Calculations on a neutral H interstitial in A15 W₃Si (32-atom cell, Si-rich growth conditions) with r²SCAN yield a defect formation energy of 1.43 eV.
Calculations on a neutral Mo-on-Ti antisite defect (6-fold site) in Mo₂Ti₂S₇Te (P3m1, No. 156) (36 atoms per supercell, pure elements as reference) with r²SCAN+D3(BJ)-ATM (remark: doubtful: it includes the strain energy of another functional's geometry) yield a defect formation energy of 1.68 eV.
Calculations on the neutral Mo vacancy (next to 8 Mo) in intermetallic TiNb₂Mo₃ (Cmm2, No. 35) (24 atoms per supercell, pure elements as reference) with PET-OMat-S (machine-learned potential) yield a defect formation energy of 3.46 eV.
With GGA-PBEsol, we obtain for the neutral F vacancy (5-fold site) in cesium molybdenum fluoride Cs₂MoF₅ (P4/mmm, No. 123) (32 atoms per supercell, pure elements as reference) a defect formation energy of 5.40 eV.
Calculations on a neutral Rh vacancy in Mg6RhPt (C2/m) (32-atom cell, from the pure elements) with GGA-PBEsol yield a defect formation energy of 1.17 eV.
Calculations on the neutral Na vacancy in cesium sodium arsenide Cs₃Na₃As₂ (R-3m, No. 166) (32 atoms per supercell, pure elements as reference) with HSE (remark: doubtful: it includes the strain energy of another functional's geometry) yield a defect formation energy of 1.16 eV.
Calculations on a neutral Ti-on-Zr antisite (site 2 of 2) in a sheet of Zr2TiPdTe8 (36-atom cell, from the pure elements) with SevenNet-0 (machine-learned potential) yield a defect formation energy of 0.46 eV.
With SevenNet-l3i5 (machine-learned potential), we obtain for the neutral Se vacancy (site 2 of 2) in Pb₆S₂Se₃Te (P-1, No. 2) (36 atoms per supercell, pure elements as reference) a defect formation energy of 1.95 eV.
Calculations on a neutral Au-on-Ni antisite (5-fold site) in Ca2AuNi3Ge4 (P-4m2) (30-atom cell, from the pure elements) with GGA-PBEsol yield a defect formation energy of 0.45 eV.
With GGA-PBEsol, we obtain for a neutral Y vacancy (14-fold site) in Y3Ru2Ni (P4/mmm) (24-atom cell, from the pure elements) (remark: doubtful: a label or description may not fit the structure that was computed) a defect formation energy of 5.27 eV.
With r²SCAN, we obtain for a neutral Ag-on-Sn antisite defect (next to 2 Ag and 5 Au) in intermetallic Au₇AgIn₆Sn₂ (Pmm2, No. 25) (32 atoms per supercell, pure elements as reference) (remark: doubtful) a defect formation energy of 0.22 eV.
With PET-OMat-S (machine-learned potential), we obtain for the neutral Mn vacancy (site 2 of 2) in intermetallic Mn₆IrCo (P-6m2, No. 187) (24 atoms per supercell, pure elements as reference) a defect formation energy of 2.54 eV.
Calculations on a neutral Ca interstitial in calcium tin nitride CaSnN₂ (I-42d, No. 122) (32 atoms per supercell, pure elements as reference) with r²SCAN+SOC (remark: doubtful: it includes the strain energy of another functional's geometry) yield a defect formation energy of 2.30 eV.
Calculations on a neutral Fe vacancy in LuFe4Al8 (I4/mmm) (26-atom cell, from the pure elements) with HSE (remark: doubtful: it includes the strain energy of another functional's geometry) yield a defect formation energy of 1.61 eV.
With PET-OMat-S (machine-learned potential), we obtain for the neutral C vacancy in hafnium zirconium carbide HfZr₄C₄ (I4/m, No. 87) (36 atoms per supercell, pure elements as reference) a defect formation energy of 2.00 eV.
Calculations on a neutral Cu interstitial in radium lanthanum osmium oxide Ra₂LaOsO₆ (Fm-3m, No. 225) (30 atoms per supercell, pure elements as reference) with HSE (remark: not the ground state; doubtful: it includes the strain energy of another functional's geometry) yield a defect formation energy of 3.84 eV.
Calculations on a neutral Fe vacancy in FeCoNi2 (P-3m1) (36-atom cell, from the pure elements) with GGA-PBEsol yield a defect formation energy of 1.71 eV.
Calculations on a neutral Hg-on-Pb antisite defect (site 2 of 2) in lead tin mercury sulfide Pb₂Sn₃HgS₆ (P1, No. 1) (36 atoms per supercell, pure elements as reference) with SCAN+rVV10 (remark: doubtful: it includes the strain energy of another functional's geometry) yield a defect formation energy of 0.79 eV.
With SevenNet-0 (machine-learned potential), we obtain for a neutral Li interstitial in OsBaTeO₆ (P312, No. 149) (27 atoms per supercell, pure elements as reference) a defect formation energy of -1.78 eV.
Calculations on a neutral H interstitial in cadmium mercury zinc selenide Cd₂HgZn₃Se₆ (P3m1, No. 156) (36 atoms per supercell, pure elements as reference) with LDA (remark: doubtful: it includes the strain energy of another functional's geometry) yield a defect formation energy of 1.52 eV.
Calculations on a neutral Tl-on-V antisite in Tl2VF6 (Fm-3m) (36-atom cell, from the pure elements) with r²SCAN (remark: doubtful: the reference from which the result counts may be unsound) yield a defect formation energy of 5.67 eV.
Calculations on the neutral Cd vacancy (site 2 of 6) in Cd₆SSeTe₄ (Cm, No. 8) (24 atoms per supercell, pure elements as reference) with GGA-PBEsol yield a defect formation energy of 2.51 eV.
Calculations on the neutral Ag vacancy in silver palladium oxide Ag₂PdO₂ (C2/m, No. 12) (35 atoms per supercell, pure elements as reference) with r²SCAN yield a defect formation energy of 0.97 eV.
Calculations on a neutral In-on-Ga antisite defect (site 1 of 2) in Ga₂In₄PAs₅ (Pm, No. 6) (24 atoms per supercell, pure elements as reference) with LDA (remark: doubtful: it includes the strain energy of another functional's geometry) yield a defect formation energy of 0.12 eV.